Task: estimate the r2SCAN + SOC result for monoclinic CsRbCu2ZrSe4 (P2, #3).
Answer: valence-band spin-splitting energy 21 meV, α (VB spin splitting) 0.13 eV Å, conduction-electron spin splitting 0.00 meV and conduction-band spin-splitting constant α 0.08 eV Å

Q: What does r2SCAN + SOC give for monoclinic CuSH (P21, #4)?
A: The valence-band spin-splitting energy is 8 meV, the α (VB spin splitting) is 0.17 eV Å and the conduction-electron spin splitting is 8 meV.

Task: estimate the r2SCAN + SOC result for BaNb2O6 (P-31m).
Answer: valence-band spin-splitting energy 0.00 meV, α (VB spin splitting) 0.00 eV Å, conduction-electron spin splitting 0.00 meV and conduction-band spin-splitting constant α 0.00 eV Å

Q: What does r2SCAN + SOC give for tetragonal InGe2TaO8 (I-4m2, #119)?
A: The valence-band spin-splitting energy is 0.00 meV and the conduction-electron spin splitting is 0.00 meV.

Task: estimate the r2SCAN + SOC result for monoclinic K3TlS3 (C2/m, #12).
Answer: valence-band spin-splitting energy 0.00 meV, α (VB spin splitting) 0.00 eV Å, conduction-electron spin splitting 0.00 meV and conduction-band spin-splitting constant α 0.00 eV Å

Task: estimate the r2SCAN + SOC result for orthorhombic MgHgPtO4 (Imma, #74).
Answer: valence-band spin-splitting energy 0.00 meV, α (VB spin splitting) 0.00 eV Å, conduction-electron spin splitting 0.00 meV and conduction-band spin-splitting constant α 0.00 eV Å

Q: What does r2SCAN + SOC give for LiZrIrGe (F-43m)?
A: The valence-band spin-splitting energy is 6 meV, the α (VB spin splitting) is 0.12 eV Å and the conduction-electron spin splitting is 0.00 meV.

Task: estimate the r2SCAN + SOC result for monoclinic Sr2ScPaO6 (P21/c, #14).
Answer: valence-band spin-splitting energy 0.00 meV, α (VB spin splitting) 0.00 eV Å, conduction-electron spin splitting 0.00 meV and conduction-band spin-splitting constant α 0.00 eV Å

Q: What does r2SCAN + SOC give for tetragonal Rb2SiCl5F (I4mm, #107)?
A: The valence-band spin-splitting energy is 0.00 meV and the conduction-electron spin splitting is 0.00 meV.

Task: estimate the r2SCAN + SOC result for ferrielectric CIPS.
Answer: valence-band spin-splitting energy 0.00 meV, α (VB spin splitting) 0.05 eV Å and conduction-electron spin splitting 0.00 meV

Task: estimate the r2SCAN + SOC result for monoclinic thallium(III) selenide (Tl2Se3) (C2/c, #15).
Answer: valence-band spin-splitting energy 0.00 meV, α (VB spin splitting) 0.00 eV Å, conduction-electron spin splitting 0.00 meV and conduction-band spin-splitting constant α 0.00 eV Å

Task: estimate the r2SCAN + SOC result for rhombohedral Ca2BN2Br (R-3m, #166).
Answer: valence-band spin-splitting energy 0.00 meV, α (VB spin splitting) 0.00 eV Å, conduction-electron spin splitting 0.00 meV and conduction-band spin-splitting constant α 0.00 eV Å